Computed values

Task: estimate the DFT-r2SCAN result for PdAuAgSn2 [P3m1].
Answer: density of states within about 0.4 eV of the Fermi energy 0.317 states/eV per atom

Task: estimate the DFT (LDA) result for TaMoN [P4/nmm].
Answer: density of states within about 0.4 eV of the Fermi energy 0.284 states/eV per atom

Q: What does r2SCAN-L give for FeAl6 [Cmcm]?
A: The density of states within about 0.4 eV of the Fermi energy is 0.328 states/eV per atom.

Task: estimate the DFT-r2SCAN result for Hg_In (3-fold site) in IrIn3 [Cmcm] (1/18 substitution).
Answer: density of states within about 0.4 eV of the Fermi energy 0.371 states/eV per atom

Q: What does r2SCAN+rVV10 give for Cd substituting for Mg (next to 3 Ir and 5 Rh) in Mg4IrRh3 [R-3m] (1 in 16)?
A: The density of states within about 0.4 eV of the Fermi energy is 0.709 states/eV per atom.

Q: What does vdW-DF give for MgAg2Sn [P4/mmm]?
A: The density of states within about 0.4 eV of the Fermi energy is 0.301 states/eV per atom.

Q: What does DFT-PBEsol give for Sn_Mg in Mg2YPd5 [I4/mmm] (1/8 substitution)?
A: The density of states within about 0.4 eV of the Fermi energy is 0.333 states/eV per atom.

Q: What does MS0 give for Y3AgPd8Bi4 [I4/mmm]?
A: The density of states within about 0.4 eV of the Fermi energy is 0.456 states/eV per atom.

Q: What does DFT-PBEsol give for Fe substituting for Rh in NbRhCu4 [F-43m] (1 in 4)?
A: The density of states within about 0.4 eV of the Fermi energy is 0.516 states/eV per atom, the spin polarisation of the electronic states near the Fermi level is -16.84 %, the total spin magnetic moment of the cell is 0.720 μB and the largest single-site spin moment (m_max) is 1.859 μB.

Q: What does BEEF-vdW give for a neutral Sc-on-Cu antisite in Sc2PdCu [P4/mmm] (32-atom cell)?
A: The density of states within about 0.4 eV of the Fermi energy is 0.906 states/eV per atom.

Q: What does DFT (LDA) give for Ge_Si (6-fold site) in TiCoSi4 [R-3m] (1/16 substitution)?
A: The density of states within about 0.4 eV of the Fermi energy is 0.353 states/eV per atom.

Task: estimate the DFT-r2SCAN result for Si_Ga in Sc5Ga2Te [Fmmm] (1/8 substitution).
Answer: density of states within about 0.4 eV of the Fermi energy 1.081 states/eV per atom

Q: What does DFT-r2SCAN give for a 2D sheet of TaW2S4Se2?
A: The density of states within about 0.4 eV of the Fermi energy is 0.309 states/eV per atom.

Task: estimate the DFT-HSE06 result for Ga_Al (next to 4 Pt) in Pt2CuAl3 [P-4m2] (1/12 substitution).
Answer: density of states within about 0.4 eV of the Fermi energy 0.319 states/eV per atom

Task: estimate the DFT-PBEsol result for Hf3Zr5C4S2O2 [Pm].
Answer: density of states within about 0.4 eV of the Fermi energy 0.287 states/eV per atom and ΔE_mix vs. R-3m Zr4C2SO and R-3m Hf4C2SO -2.407 meV per atom

Task: estimate the DFT-HSE06 result for WTiO4 [I-4m2].
Answer: density of states within about 0.4 eV of the Fermi energy 0.226 states/eV per atom